Simulation summary

HSE06 run on 4H-SiC (P63mc), interstitial Mo, 4H polytype, charge +3, spin 3/2, about C3v symmetry, nucleus: Mo with 6 C at 2.11 to 2.32 Å and 6 Si at 2.27 to 2.56 Å, part of the defect and with the most spin (remark: not checked against measurements; the ground state is unsure) finished: CQ(⁹⁵Mo) = -1.04 MHz, η = 0.00
PBEsol on HSE06 geometries run on bixbyite indium oxide, molybdenum–oxygen defect pair (Mo_In–O_i), charge 0, spin 1/2, on the In site with 6 O at a mean 2.19 Å, about C1 symmetry, nucleus: Mo with 7 O at 1.80 to 2.38 Å, part of the defect and with the most spin (remark: not checked against measurements) finished: CQ(⁹⁵Mo) = -7.12 MHz